First-principles data

formula; symmetry; case; theory; density of states within about 0.4 eV of the Fermi level [states/eV per atom]; spin polarisation near the Fermi level [%]; largest spin moment on one atom [μB]
Mg15Co; P-6m2; Li substituting for Mg (site 5 of 5), 1 in 45; r2SCAN+rVV10; 0.346; -7.86; 1.985